Calculated properties

Formula, Symmetry, Method, ω_p [eV], rms Fermi velocity ⟨v_F²⟩^(1/2) [×10⁵ m/s], ρλ [×10⁻¹⁶ Ω m²], "ω_p,min [eV]", "ω_p,max [eV]", Figure of merit ρλ along the optimal transport axis [×10⁻¹⁶ Ω m²]
Sc2Cu3Si, P63/mmc, r2SCAN, 2.98, 3.14, 19.0, 2.86, 3.20, 16.2
MnPdCuAu, I-4m2, r2SCAN, 4.04, 6.20, 20.6, 4.03, 4.05, 18.7